LAK with a full core hole on r2SCAN geometries run on amorphous InGaZnO4, O atom (neighbours Ga at 1.83 Å (which has 4 O), Ga at 1.89 Å (4 O), In at 2.16 Å (6 O)), defect-free, quenched sample 5, 1 eV broadening, energy scale calibrated to ZnO's measured peak (remark: such values missed their lab check; a learned potential made the glass) finished: X-ray absorption onset E_onset at the O K edge (0.25 Mb criterion) = 532.28 eV, O K-edge XAS intensity-weighted average energy (IWAE, 528–548 eV) = 538.55 eV, O K-edge NEXAFS peak position (1st of 3) = 533.5 eV, hν at the 2nd of 3 O K-edge absorption maxima = 535.6 eV, energy of the 3rd of 3 peaks in the O K-edge XAS spectrum = 538.6 eV